| Formula | Space group | System | Theory | Remark | Result |
|---|---|---|---|---|---|
| InGaPAs | P3m1 | at 4 GPa | optB88-vdW | without LO-TO splitting | highest Γ-point phonon frequency 331 cm⁻¹ |
| ThCu2Sn2 | P4/nmm | - | r²SCAN | - | unit-cell parameter a 4.441 Å; c-axis lattice parameter 10.54 Å; ρ_calc 9.533 g/cm3; average nearest-neighbor distance 2.715 Å |